| compound | symmetry | system | theory | volume [Å³ per atom] |
|---|---|---|---|---|
| Al2GaInO6 | #146 | +1% [0001] uniaxial strain | RPBE | 10.4 |
| ordered CaS0.5Se0.5 | #187 | - | LDA | 28.3 |
| AlGa2InTe4 | #156 | - | vdW-DF-cx | 31.4 |
| LaEuRu4Al6 | P6/mmm | - | PBEsol | 17.5 |
| BiInNi2 | #31 | - | PBE | 18.1 |
| Ga2AlAs3 | I-4m2 | - | MACE-MPA-0+D3(BJ) (machine-learned potential) | 22.8 |
| ordered Sn0.6Ge0.4 | #127 | - | r2SCAN | 24.0 |
| ordered In0.75Ga0.25N | #215 | - | PBE | 14.9 |